First-principles data

Task: estimate the DFT (r2SCAN) result for LiPbCl3 (space group Pm).
Answer: mean distance from the Li site to its 5 nearest neighbours 2.547 Å